Simulation summary

Formula, Symmetry, observed, Functional, Result
trigonal Sn₅Bi₂S₈, "P3̄m1, #164", -, r2SCAN+rVV10, "electrons per atom (filled shells, Bi 6s) 2.0; band centre from the Fermi level (filled shells, Bi 6s) -11.20 eV; electrons per atom (filled shells, Bi 6p) 2.2; electrons per atom (filled shells, Sn 5s) 1.9; band centre from the Fermi level (filled shells, Sn 5s) -6.14 eV; electrons per atom (filled shells, Sn 5p) 1.7"
orthorhombic AlGa₂Pd₅, "Pbam, #55", -, r²SCAN, energy of formation -0.70 eV/atom
tetragonal BiPt₂La₂, "P4/mbm, #127", -, r2SCAN+rVV10, wavelength (dip in reflectance) 560 nm; reflectance (dip in reflectance) 45 %
monoclinic Cs₂TeS₃, "P2₁/c, #14", -, r2SCAN+rVV10, energy above hull 0.0 meV/atom; cohesive energy 3.14 eV/atom; density 3.74 g/cm³; formation energy with spin-orbit coupling -0.916 eV/atom
Cu2ZnMnS4, I-42m, -, r²SCAN, field gradient Vzz (S) -0.59 ×10²¹ V/m²; field gradient's asymmetry (S) 0.70; quadrupole coupling size (S) 0.995 MHz; highest NQR line (S) 0.537 MHz
rhombohedral SnPd₂Sc₂, "R3̄m, #166", -, r²SCAN, permittivity at 633 nm (ε1) 2.5; permittivity at 633 nm (ε2) 23
monoclinic IrRuLi₄O₆, "C2, #5", -, r²SCAN, largest spin moment within a sphere 1.42 μB
orthorhombic AlZnTi, "Imma, #74", -, r²SCAN, elastic constant (C11) 244 GPa; elastic constant (C12) 65.3 GPa; elastic constant (C13) 66.3 GPa; elastic constant (C22) 239 GPa; elastic constant (C23) 38.9 GPa; elastic constant (C33) 247 GPa
triclinic Hf₇CaO₁₅, "P1, #1", -, r²SCAN, mean Bader basin volume (Ca) 11.2 Å³; mean Bader basin volume (Hf) 9.9 Å³; mean Bader basin volume (O) 12.5 Å³
orthorhombic BZO (BaZrO₃), "Imma, #74", "BaZrO3 (Pm-3m): formation enthalpy = -423.2 kcal/mol, or -3.67 eV/atom (298 K)", r²SCAN, energy of formation -3.60 eV/atom
tetragonal Zn₄Cu₅V, "P4/mmm, #123", -, r²SCAN, states at the Fermi level 0.28 per eV per atom
orthorhombic AlGa₂Pt, "Cmcm, #63", -, r²SCAN, unscreened plasma energy of free electrons 5.44 eV; least unscreened plasma energy over polarisations 4.72 eV; lowest plasmon 17.17 eV; sunlight absorbed by an opaque piece 39 %; daylight through a 10 nm film 14 %; width of hyperbolic range 0.00 eV
tetragonal InTiNi₂, "P4/mmm, #123", -, r²SCAN, field gradient Vzz (Ni) -4.87 ×10²¹ V/m²; field gradient's asymmetry (Ni) 0.00; quadrupole coupling size (Ni) 19.1 MHz; highest NQR line (Ni) 9.54 MHz; field gradient Vzz (Ti) 2.74 ×10²¹ V/m²; field gradient's asymmetry (Ti) 0.00
orthorhombic LiCs₂AsS₄, "Cmc2₁, #36", -, r2SCAN+rVV10, energy above hull 20 meV/atom; cohesive energy 3.38 eV/atom; density 3.35 g/cm³
CaVF5, P21/c, -, r2SCAN+U, calculated band gap 2.01 eV
triclinic C₃₆H₃₄CoN₂O₆, "P1̄, #2", -, r2SCAN+rVV10, "electrons per atom (filled shells, N 2p) 2.9; band centre from the valence band top (filled shells, N 2p) -5.72 eV; electrons per atom (filled shells, H 1s) 0.7; band centre from the valence band top (filled shells, H 1s) -6.64 eV; electrons per atom (filled shells, Co 3d) 7.2; band centre from the valence band top (filled shells, Co 3d) -1.85 eV"